Calculated properties

Calculations on the NaLiHfZr₃N₆ (21̄1̄4) surface (P3₁12) with DFT-PBEsol yield a surface energy per unit area of 1.14 J m-2.
With DFT-r2SCAN, we obtain for the V₅Mn₄Fe (0001) surface (R3̄m) a surface energy per unit area of 2.58 J m-2.